Simulation summary

anatase TiO2 with 1 Ta for Ti and 1 N for O in 16 formula units, lowest arrangement found, stress-free, space group Pm, the ideal anatase cell's axes a ≤ b, single domain at 0 K and fixed strain / DFT (PBEsol) (remark: the same calculation in r2SCAN+rVV10 missed its lab check) / large-signal ε_r (E ∥ b, ±1 MV/cm) 66.8 / b-axis induced polarization at E = 1 MV/cm (stiffer bias polarity) 5.80 μC/cm² / charged energy density for a b-axis field of 1 MV/cm with the dielectrically stiffer polarity 2.88 J/cm³ / P(1 MV/cm) − P(0) along the softer sense of b 5.85 μC/cm² / stored energy density U under an electric field of 1 MV/cm in the more polarizable sense along b 2.90 J/cm³
Si, point defect Ni_Si, most favourable atomic arrangement for each defect charge / r2SCAN meta-GGA (remark: the spin is unsure) / relaxation volume (charge state -1, electron reservoir at the VBM) -7.9 Å³ / relaxation volume at charge -1, Fermi level at the bottom of the conduction band -5.1 Å³ / minimum dE_f/dε over defect orientations for biaxial tensile strain in the (001) plane, q = -1, E_F at the VBM -53 meV/% / largest (most positive) strain derivative of the formation energy among defect orientations, (001) biaxial tension, charge state -1, Fermi level at the valence band maximum 117 meV/% / rate of change of the formation energy with uniaxial-stress tensile strain along [110], q = -1, Fermi energy at the valence band edge, lowest value over orientations -67 meV/% / max. dE_f/dε over orientations (uniaxial stress ∥ [110], tensile ε > 0, q = -1, E_F = E_VBM) 55 meV/%
single In atom on freestanding 1H-phase MoS2 monolayer with both S atoms removed from each of two neighbouring columns / r2SCAN+rVV10 (remark: this method missed its lab check) / −ΔE_ads at the most stable site, relative to the free atom 2.86 eV / transition-state energy for penetration relative to the free atom -0.06 eV / relative energy of the deepest site (zero: In atom in its bulk) -0.22 eV / energy relative to bulk In at the transition state for passing through 2.59 eV / relative energy of the deepest site (zero: adatom on pristine sheet) -1.46 eV / energy at the through-sheet saddle point with respect to an adatom on the defect-free sheet 1.34 eV
amorphous SiO2 with 4.1 OH per 100 Å² of surface, reaction [C5H12O2Si]H* + RuO4 → [C5H12O2Si]ORuO2(OH)* at a full inhibitor layer of trimethoxy(propyl)silane (bound by Si(nPr)(OMe)3 + H* → SiC5H13O2* + CH4O; 2.8 per nm²), 1.45 nm² supercell / r2SCAN+rVV10 (remark: an unconfirmed saddle; one patch of a glass that a learned potential made; the slab has a lower form) / d_TS(H–O), reacting atoms 1.13 Å / d_TS(C–O), reacting atoms 2.62 Å / d_TS(C–H), reacting atoms 1.45 Å